Calculated properties

## SrVO2Se (P4/mmm, tetragonal), on the lattice of SrNbO2Se
revPBE results
calculated bandgap: 0.0 eV